Calculated properties

| Compound | Space group | Functional | Formation enthalpy [eV/atom] |
|---|---|---|---|
| La2GeI2 | R-3m | r²SCAN+rVV10 | -1.5 |